Calculated properties

When the (110) facet of chromium disilicide (I4/mmm, no. 139) (t_film = 6.5 Å) is calculated with SevenNet-l3i5 (machine-learned potential), the specific surface energy is 1.71 J m-2. We ran PBEsol on the (010) facet of Al5PAs4 (Cm, no. 8) (t_film = 4.0 Å) and found that its specific surface energy is 0.69 J m-2.